r2SCAN run on monoclinic Bi₅NaNb₄O₁₈ (Cm) finished: formation energy relative to the convex hull = 0.0 meV/atom, cohesive energy = 5.40 eV per atom, crystal density = 7.54 g/cm³, DFT+SOC formation energy = -2.125 eV per atom